Computed values

| Compound | Symmetry | Case | Functional | Remark | Result |
|---|---|---|---|---|---|
| 4H-silver | P63/mmc, hexagonal | DFT-r2SCAN optimised crystal structure | r2SCAN + Boltzmann transport with a constant mean free path | not checked against measurements | transverse Lorentz-force magnetoresistance Δρ/ρ (mean over three axes, B × MFP = 100 T nm) 0.50 %; transverse Lorentz-force magnetoresistance Δρ/ρ (mean over three axes, B × MFP = 1000 T nm) 8.9 %; orbital Δρ/ρ (B ∥ I, three-axis average, Bℓ = 100 T nm) 0.050 %; orbital Δρ/ρ (B ∥ I, three-axis average, Bℓ = 1000 T nm) 1.2 % |
| NO adsorbed on Si-terminated CoSi2(111) precovered with 16.1 Si per nm² | - | 1.12 nm² cell | optB88-vdW//rev-vdW-DF2 | the same calculation in rev-vdW-DF2 missed its lab check on clean surfaces | adsorbate binding energy (negative = attractive) -1.18 eV; change in adsorbate binding energy from the clean surface (positive = weakened, negative = strengthened) 0.54 eV |
| (010)-oriented β-Ga2O3 with a hydroxylated surface, 5.8 terminal and 5.8 bridge-bonded OH per nm² | - | reaction O-H* + O-GaMe2* → (O)2GaMe* + CH4 (later ligand exchange; following O-H* + GaMe3 → O-GaMe2* + CH4; the grafted Ga is bonded to one O and one OH of the surface), 1.37 nm² supercell | HSE06-D3(BJ)//r2SCAN+rVV10 | not checked against measurements | ΔE_rxn (separated products) -0.15 eV; reaction energy to separated products at the most favorable site found -0.35 eV; reaction energy to the adsorbed products, before desorption -0.45 eV; energy needed to release the adsorbed product into the gas phase 0.29 eV |
| the gas-phase dissociation TiOBr⁻ → TiBr⁻ + O | - | - | ωB97M-V//ωB97X-D3(BJ) | not checked against measurements | E_diss at 0 K 7.15 eV |
| Rh (rhodium metal) | Fm-3m, cubic | freestanding 1.76-nm-thick (111)-oriented thin film, thickness of 8 atomic planes | RPBE on rescaled r2SCAN geometries | the relaxation wasn't fully converged; functionals differ widely on its moments | maximum atomic magnetic moment 0.00 μB |
| 2×1-reconstructed Si(100) slab with both atoms of every dimer singly Cl-terminated | - | C atom (in C2H5; bonded to 2 H and C, and to Si of the surface) of reacted AlEt3 (split into C4H10AlCl (with Cl from the slab, with no bond to the surface) and C2H5 (on Si)), θ = 0.85 nm⁻² | r2SCAN+rVV10 | other products may be lower | C–H bond length 1.10 Å; bond distance R(C–C) 1.52 Å; C–Si(surf) bond length 1.88 Å; vertical offset Δz from the highest non-H atom of the pre-adsorption surface 0.0 Å |
| AlN (aluminum nitride) | P63mc, hexagonal | C_Al at the (0001) I2 stacking fault, charge state +1 | DFT (r2SCAN) | - | Q_Bader(C), site nearest the fault plane 0.97 e; shortest interatomic distance from C at the site adjacent to the fault plane (closest site) 1.585 Å; Bader charge on C in the bulk-like region far from the fault 1.00 e; shortest bond length of C in the bulk-like region away from the fault 1.56 Å |
| V_O + F near the interface of a-HfO2 on a-InGaZn4O7 | - | d_int = 5.4 Å (in a-HfO2, from interface #1) | HISS | one site in one model; the defect moves or rebonds away from this site; a lower structure may be missing; not checked against measurements | E_bind of F (isolated-atom reference, positive = stable against loss of the atom), E_F at the amorphous InGaZn4O7 VBM 1.01 eV; binding energy with respect to atomic F (positive = exothermic binding) at E_F = E_V + E_g/2 of amorphous InGaZn4O7 2.71 eV; energy required to remove the F atom to a free atom, with the Fermi level at the CBM of amorphous InGaZn4O7 4.40 eV |